missing O atom with N added, near the boundary of amorphous HfO₂ on amorphous In₂O₃, at a depth of 2.0 Å in amorphous HfO₂ from interface 1 by HSE06 (remark: one site in one model) -> total spin magnetisation in charge state +2 1 μB, shortest bond distance from the N atom, to a neighbouring O, charge state +2 1.329 Å, IAO charge of the N atom, charge state +2 -0.36 e, largest atomic Hirshfeld spin population, on N, charge state +2 0.48 μB
one chlorine atom on suspended defect-free monolayer 1H-WSe₂, at the transition state for permeation by RPBE-D3(0) on r2SCAN+rVV10 geometries (remark: bonds of the sheet break open; new bonds form within the sheet) -> net magnetic moment 1 μB
Si vacancy with added 4 H near the interface of pseudomorphic Si0.75Ge0.25 on Si(001), 3.4 Å from interface 1 on the Si side by HSE06 (remark: one site in one model) -> total spin magnetisation in charge state 0 0.00 μB
a Ge dangling bond (backed by two Si and one Ge) with N in place of the Ge near the interface of SiO2 on relaxed Si0.25Ge0.75(001), 1.4 Å into the Si0.25Ge0.75 from interface 1 by HSE06 (remark: one site in one model) -> total spin magnetisation in charge state +1 1 μB, shortest bond distance from the N atom, to a neighbouring Si, charge state +1 1.673 Å, IAO charge of the N atom, charge state +1 -0.95 e, largest atomic Hirshfeld spin population, on Ge, charge state +1 0.52 μB
nitrogen on the oxygen site near the interface of a-SiO₂ on a-InGaZnO₄, z = 1.3 Å into a-InGaZnO₄ (z = 0 at interface 1), bonding neighbors: 1 Ga, 2 In by HSE06 (remark: one site in one model) -> total spin magnetisation in charge state +2 1 μB, shortest bond distance from the N atom, to a neighbouring O, charge state +2 1.344 Å, IAO charge of the N atom, charge state +2 -0.29 e, largest atomic Hirshfeld spin population, on N, charge state +2 0.67 μB
C-site vacancy in the interface region of SiO₂ on a 4H-SiC(1-100) substrate, interface 2, 5.6 Å deep in SiC (4H polytype), site with Si coordination number 4 by HSE06 (remark: one site in one model) -> total spin magnetisation in charge state +2 0.00 μB, shortest distance between Si atoms on opposite sides of the vacancy, charge state +2 3.24 Å
Ga vacancy point defect near the junction of GaN(0001) and Al₀.₅Ga₀.₅N lattice-coherent with it in the plane, distance 1.6 Å into the Al₀.₅Ga₀.₅N from interface 1, Ga-face GaN(0001) against Al₀.₅Ga₀.₅N, site coordinated by 4 N by HSE06 (remark: one site in one model; the defect moves or rebonds away from this site) -> total spin magnetisation in charge state +3 0.00 μB, shortest distance between N atoms on opposite sides of the vacancy, charge state +3 1.27 Å
interface-adjacent In vacancy in the Al₂O₃/In₀.₅Ga₀.₅As(001) heterostructure with a cation-terminated In₀.₅Ga₀.₅As surface, 6.4 Å into the In0.5Ga0.5As from interface 2, the lower cation-terminated (001) face of In0.5Ga0.5As against Al2O3, at a site bonded to 4 As by HSE06 (remark: one site in one model; the defect moves or rebonds away from this site) -> total spin magnetisation in charge state +2 1 μB, shortest distance between As atoms on opposite sides of the vacancy, charge state +2 2.48 Å, largest atomic Hirshfeld spin population, on In, charge state +2 0.34 μB
F at a regular As–As bond near the interface of Al₂O₃ on GaAs(001) with an As-terminated surface, d = 1.0 Å into GaAs, interface 1: upper As-term. GaAs(001)/Al₂O₃ by HSE06 (remark: one site in one model; the passivant doesn't stay bonded at the defect; the defect moves or rebonds away from this site) -> total spin magnetisation in charge state -1 0.00 μB, shortest bond distance from the F atom, to a neighbouring Al, charge state -1 1.643 Å, IAO charge of the F atom, charge state -1 -0.57 e
one carbon atom on suspended defect-free monolayer 1H-MoS₂, at the transition state for permeation by HSE06-D3(BJ) on r2SCAN+rVV10 geometries (remark: bonds of the sheet break open) -> net magnetic moment 2 μB, calculated Γ–Γ electronic gap with 81 membrane atoms per supercell 0.94 eV
In_i near the a-Al₂O₃/a-InGaZn₄O₇ interface, d = 0.7 Å from interface 2 into a-InGaZn₄O₇, bonding: 5 O (q = +3), 5 O (q = +1) by HSE06 (remark: one site in one model; the defect moves or rebonds away from this site) -> total spin magnetisation in charge state +2 1 μB, shortest bond distance from the In atom, to a neighbouring O, charge state +2 2.113 Å, IAO charge of the In atom, charge state +2 1.15 e, largest atomic Hirshfeld spin population, on Zn, charge state +2 0.27 μB
an O vacancy with added F near the interface of amorphous HfO2 on amorphous SiO2, 1.5 Å into the amorphous SiO2 from interface 1 by HSE06 (remark: one site in one model) -> total spin magnetisation in charge state +1 0.00 μB, shortest bond distance from the F atom, to a neighbouring Si, charge state +1 1.636 Å, IAO charge of the F atom, charge state +1 -0.48 e
an N vacancy near the interface of Al2SiO5 on GaN(0001), 3.5 Å into the GaN from interface 2, the N face, (000-1), of GaN against Al2SiO5, at a site bonded to 4 Ga by HSE06 (remark: one site in one model) -> total spin magnetisation in charge state +3 0.00 μB, shortest distance between Ga atoms on opposite sides of the vacancy, charge state +3 3.62 Å
near-interface V_Ga for SiO₂ on polar-face Al₀.₂₅Ga₀.₇₅N, 3.9 Å inside Al₀.₂₅Ga₀.₇₅N from its N-polar (000-1) interface with SiO₂ (interface 2), bonded to 4 N by HSE06 (remark: one site in one model; the defect moves or rebonds away from this site) -> total spin magnetisation in charge state +3 0.00 μB, shortest distance between N atoms on opposite sides of the vacancy, charge state +3 1.26 Å
V_Si plus added H close to the interface between Si₄O₅N₂ and Si(001), 3.4 Å from interface 1 on the Si side by HSE06 (remark: one site in one model) -> total spin magnetisation in charge state -2 1 μB, shortest bond distance from the H atom, to a neighbouring Si, charge state -2 1.497 Å, IAO charge of the H atom, charge state -2 -0.07 e, largest atomic Hirshfeld spin population, on Si, charge state -2 0.25 μB
one N atom on free-standing monolayer h-BN with a four-atom hole (one N and its three neighbours) whose 6 rim atoms are replaced by O, position: landing site by rev-vdW-DF2 on r2SCAN+rVV10 geometries -> net magnetic moment 3 μB
an O vacancy near the interface of amorphous La2O3 on amorphous SiO2, 4.0 Å into the amorphous La2O3 from interface 2, at a site bonded to 4 La by HSE06 (remark: one site in one model) -> total spin magnetisation in charge state -1 1 μB, shortest distance between La atoms on opposite sides of the vacancy, charge state -1 3.80 Å, largest atomic Hirshfeld spin population, on La, charge state -1 0.34 μB
zinc on the hafnium site near the interface of a-HfO₂ on a-InGaZnO₄, a-HfO₂ side, 2.6 Å from interface 2, site with 6 O nearest neighbors by HSE06 (remark: one site in one model) -> total spin magnetisation in charge state +2 0.00 μB, shortest bond distance from the Zn atom, to a neighbouring O, charge state +2 1.879 Å, IAO charge of the Zn atom, charge state +2 1.52 e
V_N near the Si₃N₄/GaN(1-100) interface, a-Si₃N₄ side, 5.2 Å from interface 2, site with 3 Si nearest neighbors by HSE06 (remark: one site in one model) -> total spin magnetisation in charge state -1 0.00 μB, shortest distance between Si atoms on opposite sides of the vacancy, charge state -1 2.32 Å
gallium on the hafnium site near the interface of a-HfO₂ on a-InGaZn₄O₇, a-HfO₂ side, 1.2 Å from interface 2, site with 6 O nearest neighbors by HSE06 (remark: one site in one model) -> total spin magnetisation in charge state -1 0.00 μB, shortest bond distance from the Ga atom, to a neighbouring O, charge state -1 1.850 Å, IAO charge of the Ga atom, charge state -1 0.98 e
V_N–2H complex near the interface of SiO₂ on the polar GaN faces, depth 1.3 Å in the GaN, Ga-polar (0001) face against SiO₂, interface 1 by HSE06 (remark: one site in one model) -> total spin magnetisation in charge state -1 0.00 μB
silicon on the indium site near the interface of a-HfO₂ on a-In₃GaZn₂O₈, a-In₃GaZn₂O₈ side, 0.4 Å from interface 2, site with 6 O nearest neighbors by HSE06 (remark: one site in one model) -> total spin magnetisation in charge state +1 0.00 μB, shortest bond distance from the Si atom, to a neighbouring O, charge state +1 1.648 Å, IAO charge of the Si atom, charge state +1 1.66 e
V_P + O near the Al₂O₃/InP(001) interface with In termination, InP side, 2.0 Å from interface 1, i.e. the upper (001) face of InP with cation termination meeting Al₂O₃ by HSE06 (remark: one site in one model) -> total spin magnetisation in charge state -1 0.00 μB, shortest bond distance from the O atom, to a neighbouring In, charge state -1 2.102 Å, IAO charge of the O atom, charge state -1 -0.83 e
C on N's site with added H near the interface of Al2O3 on GaN(0001), depth 1.5 Å in the GaN, Ga-polar (0001) face against Al₂O₃, interface 1 by HSE06 (remark: one site in one model; its depth differs with its charge) -> total spin magnetisation in charge state +1 1 μB, largest atomic Hirshfeld spin population, on C, charge state +1 0.43 μB